compound  symmetry  functional  result  experiment
cobalt platinum oxide (Co3PtO6)  R3  r2SCAN+U  density 7.82 g/cc; ΔE vs. competing phases 99 meV/atom; D(EF) 0.23 per eV per atom  -
Cs2PdI2Cl2  Cmce  r2SCAN+rVV10  density 4.47 g/cc; cohesive energy (E_coh) 3.09 eV atom⁻¹  -
intermetallic Ho2Hg  Pnma  r2SCAN  density 10.98 g/cc; D(EF) 0.25 per eV per atom  -
Ag4P2O7  Fmm2  r2SCAN  density 5.22 g/cc  Ag4P2O7 (phase not stated): density 5.306 g/cm³ (280.7 K)
NbZn3Ga3  R-3m  r2SCAN  density 7.07 g/cc; ΔE vs. competing phases -2 meV/atom; cohesive energy (E_coh) 2.97 eV atom⁻¹; D(EF) 0.20 per eV per atom  -
Sc2CI2  P-3m1  r2SCAN+rVV10  density 5.11 g/cc; ΔE vs. competing phases 24 meV/atom; cohesive energy (E_coh) 4.91 eV atom⁻¹  -
ordered RbK2Sb0.5P0.5  R-3m  r2SCAN+rVV10  density 2.89 g/cc; ΔE vs. competing phases 8 meV/atom; cohesive energy (E_coh) 1.91 eV atom⁻¹  -
Sc2CF2  Pmmn  r2SCAN+rVV10  density 3.61 g/cc; ΔE vs. competing phases 66 meV/atom; cohesive energy (E_coh) 6.25 eV atom⁻¹  -
calcium nickel zinc phosphide (Ca2NiZnP2)  P-6m2  PBE  density 3.82 g/cc; ΔE vs. competing phases 68 meV/atom; cohesive energy (E_coh) 3.61 eV atom⁻¹; D(EF) 0.42 per eV per atom  -
Na2Fe2SeS3  P21  r2SCAN  density 2.89 g/cc; ΔE vs. competing phases 2 meV/atom; cohesive energy (E_coh) 3.74 eV atom⁻¹  -
nickel gallium silicide (NiGaSi)  I4/mmm  r2SCAN  density 6.30 g/cc; ΔE vs. competing phases 41 meV/atom; cohesive energy (E_coh) 4.39 eV atom⁻¹; D(EF) 0.23 per eV per atom  -
scandium nickel antimonide (Sc2Ni2Sb)  P4/mbm  r2SCAN  density 6.50 g/cc; ΔE vs. competing phases 149 meV/atom; cohesive energy (E_coh) 4.61 eV atom⁻¹; D(EF) 0.77 per eV per atom  -